Computed values

Cu2InGaSe4 in I-4, biaxial ε_∥ = +2%, (001) plane / PBE / unit-cell parameter a: 5.889 Å / unit-cell edge length c: 11.29 Å / D_calc: 5.325 g cm⁻³ / mean nearest-neighbor separation: 2.483 Å / shortest In nearest-neighbour distance: 2.651 Å / longest In–X distance (X = first-shell neighbor): 2.651 Å
ScAl3C3 in P63/mmc, -0.5% uniaxial strain along [0001] / HSE03 (remark: doubtful: the step to a band edge, which was taken from another method's bands, may not hold here) / calculated VBM–CBM gap: 0.52 eV